DFT results

With DFT-r2SCAN, we obtain for V substituting for Sn in Au5Sn (R32) (1 in 4) an electron spin polarization in an energy window around EF of 22.56 %.
Calculations on a substitutional vanadium impurity at the antimony site (3-fold site) in stibnite antimony sulfide (Pnma) (1/16 substitution) with DFT-HSE06 yield a calculated largest energy gap near the Fermi level of 1.538 eV, a calculated HOMO-LUMO gap of 1.538 eV, a cell spin magnetic moment of 2 μ_B and a maximum spin magnetic moment on a single atom of 1.940 μ_B. Experiment gives undoped Sb2S3 (stibnite, Pnma) a band gap of 1.72 eV.
With DFT-HSE06, we obtain for a neutral Rh-on-Pt antisite in Sr2Rh3Pt (R-3m) (24-atom cell, from the pure elements) (remark: doubtful: it includes the strain energy of another functional's geometry) a formation enthalpy of 1.1 eV.
Calculations on the (110) surface of IrCuAl2 (Cmme) (6.4 Å film) with DFT-PBEsol yield an electronic density of states near the Fermi level (within about 0.2 eV) of 0.490 states/eV per atom.
Calculations on a (010)-oriented CaP4 surface (P2_1/c) (film 10.3 angstroms in thickness) with HISS yield an E_vac − E_VBM of 5.1 eV.
Calculations on a (010)-oriented La6PS5 surface (C2/m) (film 12.4 angstroms in thickness) with DFT-r2SCAN yield a specific surface energy of 1.0 J/m².
With DFT-r2SCAN, we obtain for a substitutional vanadium impurity at the chromium site in A15 Cr3Rh (Pm-3n) (1/24 substitution) (remark: doubtful) an electronic density of states near the Fermi level (within about 0.4 eV) of 0.982 states/eV per atom, an electron spin polarization in an energy window around EF of 0.77 %, a cell spin magnetic moment of 1.901 μ_B and a maximum spin magnetic moment on a single atom of 2.422 μ_B.
Calculations on CaCuF5 (C2/c) with N12 (remark: not the ground state; doubtful: the moment doesn't fit the electron count, so bands are partly filled on this k-mesh) yield a maximum spin magnetic moment on a single atom of 0.682 μ_B.
Calculations on BaCuSbTe3 (P2_1/m) with DFT-PBEsol yield a ΔEf of -0.6 eV atom⁻¹.
With DFT-r2SCAN, we obtain for a (010)-oriented Mo3Ti4 surface (Cm) (film 6.3 angstroms in thickness) a specific surface energy of 2.6 J/m².
Calculations on a substitutional gold impurity at the platinum site in HfMgPt2Sr (I-4m2) (1/10 substitution) with DFT-HSE06 yield a substitutional energy of 1.2 eV.
With DFT-HSE06, we obtain for a substitutional antimony impurity at the lithium site in Li2O (lithia) (Fm-3m) (1/16 substitution) a substitutional energy of 6.3 eV.
With PET-OMat-S (machine-learned potential), we obtain for a substitutional gold impurity at the nickel site (site 1 of 5) in CrFeNi14 (P4/mmm) (1/28 substitution) a substitutional energy of 0.4 eV.
Calculations on a two-dimensional (2D) nanosheet of orthorhombic silicon diarsenide (thickness of 2 layers) with PBEsol+D3 yield an E_vac − E_CBM of 4.0 eV.
Calculations on a substitutional tin impurity at the antimony site (next to 2 Nb and 8 Ti) in CrNb2Sb5Ti8 (C2) (1/10 substitution) with DFT-PBEsol yield an electronic density of states near the Fermi level (within about 0.4 eV) of 0.912 states/eV per atom.
With r2SCAN+D4, we obtain for a neutral Al interstitial in In4GaAlAs6 (Pm) (24-atom cell, from the pure elements) (remark: doubtful: it includes the strain energy of another functional's geometry) a formation enthalpy of 2.2 eV.